Calculated properties

Ba2CuMoO6 (space group I4/mmm, #139), V_O^{0}
functional: r2SCAN+U
change in total supercell magnetisation on introducing a vacancy: 0.54 Bohr magnetons

KLiCdO2 (space group C2/m, #12), V_Cd^{0}
functional: r²SCAN
change in total supercell magnetisation on introducing a vacancy: 1.99 Bohr magnetons